First-principles data

| compound | symmetry | method | remark | net moment [μB per atom] |
|---|---|---|---|---|
| Cd2Na2O3 | F-43m, No. 216 | r²SCAN+U | - | 0.0 |
| RuLi3 | Cmcm, No. 63 | r2SCAN | the magnetic order is undecided | 0.3 |
| ZnCuPd4Ni2 | P4/mmm, No. 123 | r2SCAN | - | 0.0 |
| Mn2Ni3Sb2 | I-42d | r2SCAN | - | 1.2 |
| AgMg7 | P4/mmm, No. 123 | r2SCAN | - | 0.0 |
| Bi3O2S3 | I4/mmm, No. 139 | r²SCAN+rVV10 | - | 0.0 |
| CaBr2·2H2O | C2/m, No. 12 | r²SCAN+D3 | - | 0.0 |
| Mn2GeSe4 | P-42m, No. 111 | PBE | - | 0.0 |
| BeB3O5F | P2_1, No. 4 | r2SCAN | - | 0.0 |
| GaTi2 | I4/mcm, No. 140 | PBE | - | 0.0 |
| Na3BaNbO5 | C2/m | r²SCAN+rVV10 | - | 0.0 |
| SbCl3F2 (antimony trichloride difluoride) | I-4, No. 82 | r²SCAN+D4 | - | 0.0 |
| MgPdC2N2 | R-3m, No. 166 | r2SCAN | - | 0.0 |
| BiBaTeS2 | C2, No. 5 | r²SCAN+rVV10 | - | 0.0 |
| Li2BaAs2 | I4/mmm | HSEsol | - | 0.0 |
| CrB2O4 | P2_1/c, No. 14 | r²SCAN+U | the magnetic order is undecided | 0.6 |
| TaSrAsO6 | P-6c2, No. 188 | r2SCAN | - | 0.0 |
| Ho3O3Br2Cl | P4/nmm | PBE | 4f moments left out | 0.0 |
| Si3P2S6 | I-43m, No. 217 | r²SCANh | - | 0.0 |
| RbCs3Si4 | Cc, No. 9 | r2SCAN | - | 0.0 |
| Rb2CuInBr6 | I4/m | HSEsol | - | 0.0 |
| CsAlI4 (caesium tetraiodoaluminate) | P2_1/c, No. 14 | HSEsol | - | 0.0 |
| Ga2Co2Ba4O11 | R-3m, No. 166 | r²SCAN+U | - | 0.0 |
| Rb2Mn6Se7 | C2/m | PBE | - | 0.0 |
| N2O2CoF4 | P-1, No. 2 | r²SCAN+U+rVV10 | - | 0.0 |
| Mo2Sc3Rb5S10 | C2/m, No. 12 | r2SCAN | - | 0.0 |
| Ag2Te (disilver telluride) | P2_12_12_1, No. 19 | PBE | - | 0.0 |
| Fe2CsTeSe2 | Cmcm, No. 63 | r²SCANh | - | 0.0 |
| Bi2AgNa5 | I-42d, No. 122 | r²SCAN+rVV10 | - | 0.0 |
| Hf2GeO6 | C2/c | r2SCAN | - | 0.0 |
| ScGdS3 | Pnma, No. 62 | r2SCAN | - | 0.0 |
| LiAlS2 | I-42d | r²SCANh | - | 0.0 |